1. freestanding (001)-oriented ZrO$_2$ thin film 7 cation layers thick, cut from the ferroelectric orthorhombic Pca2_1 phase, polar axis c, bare, faces named by its polarization as cut: HSE06 on r2SCAN+rVV10 geometries (remark: not checked against measurements) total energy of the corresponding bulk phase relative to the bulk m-phase (P21/c) 62.7 meV per cation
2. vacuum-separated HfO$_2$ (101) slab containing 3 cation planes and constructed from the tetragonal structure (space group P42/nmc), indexed on a 3.6 × 3.6 × 5.2 Å cell, with 4 × (O replaced by 2 F) on each face per 45 Å² cell: r2SCAN+rVV10 (remark: not checked against measurements) total energy of the corresponding bulk phase relative to the bulk m-phase (P21/c) 127.8 meV per cation